With r2SCAN, we obtain for H interstitial near the interface between HfO2 and In-terminated InAs(001) (6.2 Å into the InAs from interface 1, the upper cation-terminated (001) face of InAs against HfO2, bonded to 1 As at charge +1, bonded to 1 In at charge -1) (remark: one site in one model; one charge is only metastable; the same calculation in HSE06 missed its lab check) a (+1/0) charge transition level above the VBM of InAs of 0.93 eV.